DFT results

| Crystal | System | Method | Remark | Ground-state charge state in the p-type limit (E_F at the Si VBM) [e] | Defect charge state with the Fermi level at the Si conduction band edge [e] |
|---|---|---|---|---|---|
| V_O+F near the SiO2-on-Si(001) interface (model 3) | 0.3 Å into the Si from interface 1 | TASK | one site in one model; shallow levels aren't counted | 1 | -1 |
| interstitial F in the Si4O5N2/Si(001) interface region | 0.6 Å into the amorphous Si4O5N2 from interface 2, bonded to 1 Si at charge +1, bonded to 1 Si at charge -1 | r²SCAN | one site in one model; shallow levels aren't counted; includes a wider rearrangement of the stack; its rebonding leaves an atom further out short of a bond | 1 | 0.00 |
| interstitial H in the HfSiO4/Si(001) interface region | 0.1 Å into the Si from interface 1, the upper (001) face of Si against HfSiO4, bonded to 1 O at charge +1, bonded to 1 Si at charge -1 | TASK | one site in one model; shallow levels aren't counted; includes a wider rearrangement of the stack; its depth differs with its charge | 1 | -1 |